DFT results

1. Ti$_{5}$V$_{5}$Si$_{6}$ [Amm2]: DFT-r2SCAN ρλ product along the least favorable axis 58.6 ×10⁻¹⁶ Ω m²
2. CrPd$_{14}$Te [P4/mmm]: DFT-r2SCAN ρλ product along the least favorable axis 13.2 ×10⁻¹⁶ Ω m², current spin polarisation P 4 %
3. MgV$_{2}$Ga$_{4}$ [I4/mmm]: DFT-r2SCAN ρλ product along the least favorable axis 45.4 ×10⁻¹⁶ Ω m²
4. Ni$_{3}$CuGe [Cmcm]: DFT-r2SCAN ρλ product along the least favorable axis 11.4 ×10⁻¹⁶ Ω m²
5. Mo$_{2}$Mn$_{4}$Ga$_{3}$C$_{3}$ [C2/c]: DFT-r2SCAN ρλ product along the least favorable axis 29.5 ×10⁻¹⁶ Ω m², current spin polarisation P -31 %
6. SrNiPdSn$_{2}$ [I-4m2]: DFT-r2SCAN ρλ product along the least favorable axis 14.4 ×10⁻¹⁶ Ω m²
7. TiFe$_{2}$P$_{2}$ [P-3m1]: DFT-r2SCAN ρλ product along the least favorable axis 22.3 ×10⁻¹⁶ Ω m²
8. NbW$_{6}$Mo [Cmmm]: DFT-r2SCAN ρλ product along the least favorable axis 9.89 ×10⁻¹⁶ Ω m²
9. Sr$_{2}$Pt$_{3}$AuGa$_{4}$ [P-4m2]: DFT-r2SCAN ρλ product along the least favorable axis 31.6 ×10⁻¹⁶ Ω m²
10. Ca$_{2}$Zn$_{3}$ [Immm]: DFT-r2SCAN ρλ product along the least favorable axis 17.6 ×10⁻¹⁶ Ω m²
11. Mg3TiIr4 [P4/mmm]: DFT-r2SCAN ρλ product along the least favorable axis 11.1 ×10⁻¹⁶ Ω m²
12. NbPd4Pt2 [P1]: DFT-r2SCAN ρλ product along the least favorable axis 25.7 ×10⁻¹⁶ Ω m²